First-principles data

According to r2SCAN+rVV10 with spin–orbit coupling, substitutional Y on the Mo site next to S vacancy in freestanding 2H-MoS$_{2}$ monolayer (remark: such values missed their lab check) has a (+/0) defect level above the top of the valence band of -0.11 eV, a (+/0) defect level below the bottom of the conduction band of 1.84 eV, a charge-state transition energy E(+1/0) on the absolute vacuum scale of -6.24 eV, a (0/−) defect level above the top of the valence band of 0.78 eV, a (0/−) defect level below the bottom of the conduction band of 0.95 eV and a charge-state transition energy E(0/-1) on the absolute vacuum scale of -5.34 eV.
At the r2SCAN meta-GGA level, the La$_{\mathrm{Si}}$ defect in zinc blende SiC (charge -1) shows a lanthanum–carbon distance for the 4 closest carbon neighbors of 2.30 Å and a harmonic lanthanum–carbon stretch constant for the 4 closest carbon atoms of 10.5 eV/Å².
At the HSE06-D3(BJ)//r2SCAN+rVV10 level, the reaction O-Ta(NMe2)4* + H → O-Ta(NMe2)3* + HNMe2 (ligand's removal by a hydrogen atom; following O-H* + Ta(NMe2)5 → O-Ta(NMe2)4* + HNMe2; the grafted Ta is bonded to one O of the surface) on α-cristobalite SiO2(101) with 4.9 single silanols per nm² (1.63 nm² cell) (remark: not checked against measurements; other bonds change too) shows an energy of reaction between isolated reactants and isolated products of -1.08 eV, a pre-desorption reaction energy, from separated reactants to adsorbed products of -1.91 eV and an E$_{des}$ of the gaseous product of 0.83 eV.
According to one-shot HSE06 on r2SCAN+rVV10 orbitals and geometries, a vacuum-separated ZrO$_{2}$ (101) slab containing 5 cation planes and constructed from the tetragonal structure (space group P42/nmc) (indexed on a 3.6 × 3.6 × 5.2 Å cell, with 4 × (O replaced by NH) on each face per 45 Å² cell) (remark: not checked against measurements; sensitive to the arrangement of H; the k-mesh can miss a band edge) has an electron affinity measured from the bulk E$_{C}$ to the mean of the two surface vacuum levels of 0.90 eV.